{"formula": "SrGa2Se2Te2", "sg": "Cccm", "case": "neutral Sr-on-Te antisite, 28-atom cell", "xc": "DFT (PBEsol)", "calculated largest gap near E_F [eV]": 0.270, "calculated energy gap between occupied and unoccupied states [eV]": 0.254}